{"compound": "BaPd₂P₂", "space_group": "I4/mmm", "method": "MACE-MPA-0 (machine-learned potential)", "average volume per atom [Å³ per atom]": 21}
{"compound": "MgW₂Si₂", "space_group": "P4/mbm", "method": "HSE06 hybrid DFT", "lowest zone-centre optic mode frequency (negative when imaginary) [cm-1]": 117.8}
{"compound": "La₆BiPSe₄", "space_group": "C2/m", "method": "OFR2", "remark": "doubtful: it includes the strain energy of another functional's geometry", "ΔHf [eV per atom]": -1.9}
{"compound": "1T-NbTe₂", "system": "+2.25% [112̄0] uniaxial strain", "method": "vdW-DF2", "density of states within about 0.2 eV of the Fermi energy [states/eV per atom]": 0.851, "Fermi velocity averaged over the Fermi surface [10⁵ m/s]": 3.209, "energy relative to the unstrained structure [meV/atom]": 3.193, "longitudinal stress in uniaxial tension (+) or compression (−) [GPa]": 1.449}
{"compound": "V₃Ge₂Sn", "space_group": "P3m1", "method": "r2SCAN meta-GGA", "remark": "doubtful", "net spin moment [Bohr magnetons per atom]": 0.3}
{"compound": "AuGeAs₂", "space_group": "C2/m", "system": "biaxial ε∥ = +2%, (100) plane", "method": "HSE06 hybrid DFT", "density of states within about 0.2 eV of the Fermi energy [states/eV per atom]": 0.247, "Fermi velocity averaged over the Fermi surface [10⁵ m/s]": 10.27, "energy relative to the unstrained structure [meV/atom]": 7.415, "average of the two in-plane principal stresses (tension taken as positive) [GPa]": 2.870}
{"compound": "AgGaSeTe", "space_group": "Cc", "method": "DFT (PBEsol)", "remark": "doubtful: the gap is so narrow that the bands may be inverted", "conduction-band effective mass [m_0]": 0.04}
{"compound": "L10 CrPt", "method": "WC", "net spin moment [Bohr magnetons per atom]": 0.0}